{"formula": "hexagonal Nb2Co3Sn", "sg": "P63/mmc", "xc": "PBEsol", "lowest optical phonon at the zone centre (negative if imaginary) [cm⁻¹]": 48.88}